r-boron nitride (uniaxial [112̄0] strain of +1%) was studied in r²SCAN+rVV10, where its lowest Γ-point phonon frequency excluding acoustic modes (imaginary reported as negative) equals 763.3 1/cm, its Tr(κ_L)/3 at 300 K equals 317.1 W/m-K, its lattice thermal conductivity perpendicular to the c axis at 300 K equals 469.7 W/m-K and its orientation-averaged phonon thermal conductivity at 300 K for isotopically pure material equals 376.6 W/m-K. When unstrained BN (cubic, F-43m) is measured, the thermal conductivity is 740 W/(m K) (296 K). When unstrained BN (h-BN, P63/mmc) is measured, the thermal conductivity is 602 W/(m K) (in the basal plane, 298 K, trilayer, uncertainty 247).

Within PBEsol+DMFT, Rh₄SrP₃ (P4/mmm, No. 123) is found to have a largest long-lived d-shell local moment in the paramagnetic state of 0.028 μ_B, a largest instantaneous d-shell moment m_inst of 1.199 μ_B and a quasi-particle mass in units of the bare band mass of 1.059.